| Compound | System | Method | Remark | Result |
|---|---|---|---|---|
| an O vacancy with added 2 H near the interface of amorphous HfO2 on amorphous SiO2 | 2.7 Å into the amorphous HfO2 from interface 1 | r²SCAN | one site in one model; a metastable level in HSE06; the passivant doesn't stay bonded at the defect; the same calculation in HSE06 missed its lab check | transition level above valence band of amorphous HfO2 (+4/+3) 3.16 eV |
| H interstitial near the amorphous HfO2/amorphous Al2O3 interface | 1.1 Å into the amorphous Al2O3 from interface 1, bonded to 1 O at charge +1, bonded to 1 Al + 1 Hf at charge -1 | TASK | one site in one model; its depth differs with its charge; the same calculation in HSE06 missed its lab check | transition level above valence band of amorphous HfO2 (+1/-1) 3.15 eV |